{"formula": "Hf15Te16", "sg": "I4mm", "xc": "r²SCAN+rVV10", "net magnetic moment μ [μB/atom]": 0.00}